Computed values

TbOBr (P4/nmm) | PBE | E_form: -2.92 eV/atom
tetragonal Mn2RbNTe (I4mm, no. 107) | r²SCAN | crystal density: 4.98 g/cc | formation energy ΔEcp relative to the most competing phases: 298 meV/atom | cohesive energy: 3.40 eV/atom
tetragonal AuAgF6 (P42/mcm, no. 132) | HSE06 | calculated minimum direct energy gap: 1.54 eV | calculated fundamental gap including spin–orbit effects: 1.55 eV
orthorhombic Cr2O3 (Fddd, no. 70) | r2SCAN+U | magnetic moment per atom: 0.00 μ_B/atom
Cr2VWO8 (C2/m) | r2SCAN+U | crystal density: 6.29 g/cc
tetragonal SnF2 | HSE06+D3 | magnetic moment per atom: 0.00 μ_B/atom
cubic HgYbCs2F6 (Fm-3m, no. 225) | r²SCAN | atomic volume: 20.5 Å³/atom
tetragonal SnHg2AuPd4 (P4/mmm, no. 123) | r²SCAN | bulk modulus B: 139 GPa